DFT (r2SCAN) gives trigonal Zr8C3Bi2N3 (P-3m1) a shear modulus of 85.4 GPa, a Young's modulus of 220 GPa, a transverse contraction ratio of 0.29, a crystallographic density Dx of 8.26 g cm⁻³, a bulk modulus under hydrostatic loading of 170 GPa and a universal anisotropy index A^U of 0.09.

DFT (r2SCAN) predicts that orthorhombic TaNb12Al3 (Pmmm) has a shear modulus of 58.9 GPa, a Young's modulus of 158 GPa, a transverse contraction ratio of 0.34, a crystallographic density Dx of 8.10 g cm⁻³, a bulk modulus under hydrostatic loading of 170 GPa and a universal anisotropy index A^U of 0.25.

r2SCAN+rVV10 predicts that monoclinic SrLaAgTe3 (P21/m) has a shear modulus of 18.0 GPa, a Young's modulus of 46.5 GPa, a transverse contraction ratio of 0.29, a crystallographic density Dx of 5.89 g cm⁻³, a bulk modulus under hydrostatic loading of 36.4 GPa and a universal anisotropy index A^U of 0.81.

DFT (r2SCAN) predicts that monoclinic K2Th(AsO4)2 (P21/c) has a shear modulus of 30.2 GPa, a Young's modulus of 75.2 GPa, a transverse contraction ratio of 0.25, a crystallographic density Dx of 4.94 g cm⁻³, a bulk modulus under hydrostatic loading of 47.9 GPa and a universal anisotropy index A^U of 0.55.

DFT (r2SCAN) gives monoclinic BaGaSn2 (P21/m) a shear modulus of 16.4 GPa, a Young's modulus of 43.4 GPa, a transverse contraction ratio of 0.32, a crystallographic density Dx of 6.06 g cm⁻³, a bulk modulus under hydrostatic loading of 39.9 GPa and a universal anisotropy index A^U of 2.0.

r2SCAN+U predicts that triclinic MoP4O12 (P-1) has a shear modulus of 30.9 GPa, a Young's modulus of 71.1 GPa, a transverse contraction ratio of 0.15, a crystallographic density Dx of 3.10 g cm⁻³, a bulk modulus under hydrostatic loading of 30.3 GPa and a universal anisotropy index A^U of 2.7. In the lab, MoP4O12 (phase not stated) shows a density of 3.28 g/cm³ (powder, 273 K).

DFT (r2SCAN) predicts that rhombohedral Y2SeF4 (R-3m) has a shear modulus of 49.7 GPa, a Young's modulus of 131 GPa, a transverse contraction ratio of 0.31, a crystallographic density Dx of 5.52 g cm⁻³, a bulk modulus under hydrostatic loading of 115 GPa and a universal anisotropy index A^U of 0.90.

r2SCAN+U gives rhombohedral Ba2CoB6O12 (R-3) a shear modulus of 32.5 GPa, a Young's modulus of 84.5 GPa, a transverse contraction ratio of 0.30, a crystallographic density Dx of 4.07 g cm⁻³, a bulk modulus under hydrostatic loading of 64.0 GPa and a universal anisotropy index A^U of 3.6.